DFT results

When CdZr3Rh2 (Fmmm, #69) is calculated with PBEsol, the enthalpy of formation is -0.20 eV/atom.
When ordered In0.5Ga0.5SeI (Cm, #8) (biaxially strained by +1.5% in the (010) plane) is calculated with HSE06+D3(BJ), the calculated minimum direct band gap is 2.032 eV, the energy relative to the unstrained structure is 1.638 meV/atom and the ⟨σ∥⟩ (tension positive) is 0.530 GPa.